First-principles data

Q: What does DFT-PBE give for Rh2CrGe [Fm-3m]?
A: The crystal density is 9.78 g cm⁻³, the energy above the convex hull of competing phases is 91 meV atom⁻¹, the E_coh per atom is 5.10 eV/atom and the D(E_F) is 0.67 per eV per atom.

Task: estimate the DFT-r2SCAN result for BeSiO3 [No. 9] (NM calculation).
Answer: crystal density 2.39 g cm⁻³ and E_coh per atom 6.30 eV/atom